Computed values

ωB97M-V//ωB97X-D3(BJ) gives the unimolecular gas-phase decomposition of PH₂(SH) to PH₂ + SH (remark: not checked against measurements) a bond cleavage energy at 0 K of 2.84 eV.

B2GP-PLYP-D3(BJ)//ωB97X-D3(BJ) predicts that the gas-phase dissociation nPr → C3H6 + H (parent molecule: propyl radical) (remark: not checked against measurements) has a bond cleavage energy at 0 K of 1.37 eV.

PBE0-D3(BJ)//ωB97X-D3(BJ) gives the reaction Au(PF₃)(g) → Au(g) + PF₃(g) (remark: not checked against measurements) a bond cleavage energy at 0 K of 0.81 eV.

PBE0-D3(BJ)//ωB97X-D3(BJ) predicts that the gas-phase dissociation GaH2Ph → GaH2 + Ph (remark: not checked against measurements) has a bond cleavage energy at 0 K of 3.59 eV.

PBE0-D3(BJ)//ωB97X-D3(BJ) predicts that the reaction B(NH₂)(g) → B(g) + NH₂(g) (remark: not checked against measurements) has a bond cleavage energy at 0 K of 5.54 eV.

r²SCAN-D4//ωB97X-D3(BJ) predicts that the WOF₃(AsH₃) + F channel of gas-phase WOF₄(AsH₃) dissociation (remark: not checked against measurements) has a bond cleavage energy at 0 K of 5.41 eV.

B2GP-PLYP-D3(BJ)//ωB97X-D3(BJ) predicts that the gas-phase dissociation CF3NO → CF3N + O (parent molecule: trifluoronitrosomethane) (remark: not checked against measurements) has a bond cleavage energy at 0 K of 4.84 eV.

ωB97M-V//ωB97X-D3(BJ) gives the gas-phase dissociation AlMe2(SiH3) → AlMe2 + SiH3 (remark: not checked against measurements) a bond cleavage energy at 0 K of 3.08 eV.

r²SCAN-D4//ωB97X-D3(BJ) gives the Pb + Br dissociation channel of the isolated PbBr molecule (remark: not checked against measurements; an atom's spin-orbit lowering may be too small) a bond cleavage energy at 0 K of 2.94 eV.

CCSD(T)//ωB97X-D3(BJ) gives the gas-phase dissociation AsMe → As + CH3 (remark: not checked against measurements) a bond cleavage energy at 0 K of 2.25 eV.

B2GP-PLYP-D3(BJ)//ωB97X-D3(BJ) gives the gas-phase dissociation SiClBr2I → SiBr2I + Cl (remark: not checked against measurements) a bond cleavage energy at 0 K of 4.34 eV.

ωB97M-V//ωB97X-D3(BJ) predicts that the gas-phase dissociation HfCp2H → HfCpH + Cp (remark: not checked against measurements; a ground state's spin is unsure; spin-contaminated; a structure keeps a stray imaginary mode) has a bond cleavage energy at 0 K of 4.86 eV.

B2GP-PLYP-D3(BJ)//ωB97X-D3(BJ) gives the gas-phase dissociation InMe2(NEt2) → InMe(NEt2) + CH3 (remark: not checked against measurements) a bond cleavage energy at 0 K of 2.64 eV.

B2GP-PLYP-D3(BJ)//ωB97X-D3(BJ) gives the gas-phase dissociation AsH2(OSiMe3) → AsH(OSiMe3) + H (remark: not checked against measurements) a bond cleavage energy at 0 K of 2.83 eV.

CCSD(T)//ωB97X-D3(BJ) gives the IrO₂ + I channel of gas-phase IrO₂I dissociation (remark: not checked against measurements; some of this molecule's thresholds have a large triples correction) a bond cleavage energy at 0 K of 2.56 eV.

CCSD(T)//ωB97X-D3(BJ) gives the CFICF + F channel of gas-phase C₂F₃I dissociation (parent molecule: trifluoroiodoethylene) (remark: not checked against measurements) a bond cleavage energy at 0 K of 5.35 eV.